Computed values

Compound	Case	Method	Remark	0/-1 transition energy above the valence-band top of single-layer MoS<sub>2</sub> [eV]
an O dangling bond (backed by two Al) near the interface of amorphous Al2O3 on monolayer MoS2	1.2 Å into the amorphous Al2O3 from interface 1	HSE06+D3(BJ)	one site in one model; a metastable level; this method missed its lab check	0.31